Simulation summary

crystal	symmetry	method	bulk modulus [GPa]
La4Ge2Bi	I-42d	r²SCAN	48
Sc3BO6	Pnma	r²SCAN	177
Nd2MgGe2	P4/mbm	r²SCAN	71
Ni$_3$InGa$_2$	P6/mmm, no. 191	PBEsol	139
Th2AlH4	I4/mcm	r²SCAN	101
LiCa$_4$In$_3$	R32, no. 155	r²SCAN	34
Ca$_2$TiSnSi$_2$O$_{10}$	P$\bar{1}$, no. 2	r²SCAN	128
Cu$_2$GaAlTe$_4$	I$\bar{4}$, no. 82	r²SCAN+rVV10	58
Ti2Be2Ga	Cmmm	r²SCAN	131
TlCuPSe$_3$	P2$_1$/c, no. 14	r²SCAN+rVV10	29
Pt$_2$Sn$_3$	P6$_3$/mmc, no. 194	r²SCAN	119
Na$_2$MnSnS$_4$	C2, no. 5	r²SCAN+rVV10	25